At the r2SCAN meta-GGA level, SrNi3Ge2 [P63/mmc] shows a ρ_ph(300 K) along the best-conducting direction (r2SCAN, SOC-corrected where applicable) of 8.58 μΩ-cm.
According to r2SCAN meta-GGA, Zr3Nb2Ge3 [P63/mcm] has a ρ_ph(300 K) along the best-conducting direction (r2SCAN, SOC-corrected where applicable) of 33.00 μΩ-cm.
According to r2SCAN meta-GGA, ScGa2 [Imma] has a ρ_ph(300 K) along the best-conducting direction (r2SCAN, SOC-corrected where applicable) of 21.11 μΩ-cm.
At the r2SCAN meta-GGA level, Pd5ZnP [P4/mmm] shows a ρ_ph(300 K) along the best-conducting direction (r2SCAN, SOC-corrected where applicable) of 10.74 μΩ-cm.